Within DFT (LDA), ZrAg2In (Fm-3m, cubic) is found to have a density of states N(E) averaged over approximately E_F ± 0.4 eV of 0.402 states/eV per atom.
A neutral Mn vacancy in Li2MnZrSe4 (P2/m) (32-atom cell) was studied in PBEsol+DMFT (remark: not the ground state), where its maximum long-time d-shell magnetic moment in the paramagnetic phase equals 4.242 Bohr magnetons and its largest instantaneous d-electron local moment equals 4.318 Bohr magnetons.
In2BiSb3 (P-6m2, hexagonal) was studied in DFT-PBEsol, where its heat of formation equals 0.06 eV/atom.
Within vdW-DF2, Au on the Ti site in gamma-CuTi-type TiAg (1 of 16 replaced) is found to have a density of states N(E) averaged over approximately E_F ± 0.4 eV of 0.713 states/eV per atom.
Within DFT-r2SCAN, La3Ag3Ga6AlIn2 (F222) is found to have a mean atomic volume of 21.4 A^3/atom.
S on the Se site in Th2N2Se (P-3m1, trigonal) (1 of 6 replaced) was studied in DFT-HSE06, where its calculated widest DOS gap near the Fermi level E_F equals 2.388 eV and its calculated HOMO-LUMO energy gap ΔE_HL equals 2.388 eV.
the InNiSb(110) surface (F-43m, cubic) (film 8.7 angstroms in thickness) was studied in DFT-HSE06, where its calculated band-gap energy equals 0.00 eV.
Sn on the Ga site in Cr6GaGe (Pm-3, cubic) (1 of 4 replaced) was studied in DFT-HSE06, where its density of states N(E) averaged over approximately E_F ± 0.4 eV equals 0.555 states/eV per atom.